## cubic Ca<sub>4</sub>N<sub>12</sub>P<sub>6</sub>S (I-43m), 600 K
DFT (r2SCAN) results
Λ<sub>median</sub> of heat-carrying phonons: 1.9 nm
median v<sub>g</sub> of heat-carrying phonons: 2.9 km/s
median phonon scattering time for heat-carrying modes: 0.76 ps

## Ag2MnInSe4 (No. 82), at 300 kelvin
r²SCAN+rVV10 results
Λ<sub>median</sub> of heat-carrying phonons: 21 nm
median v<sub>g</sub> of heat-carrying phonons: 1.3 km/s
median phonon scattering time for heat-carrying modes: 17 ps

## TaVO4 (P21/c), at 300 K
r²SCAN+U results
Λ<sub>median</sub> of heat-carrying phonons: 23 nm
median v<sub>g</sub> of heat-carrying phonons: 3.2 km/s
median phonon scattering time for heat-carrying modes: 6.5 ps

## cubic O<sub>8</sub>Sr<sub>6</sub>Zr (Fm-3m), 600 K
DFT (r2SCAN) results
Λ<sub>median</sub> of heat-carrying phonons: 22 nm
median v<sub>g</sub> of heat-carrying phonons: 3.3 km/s
median phonon scattering time for heat-carrying modes: 6.7 ps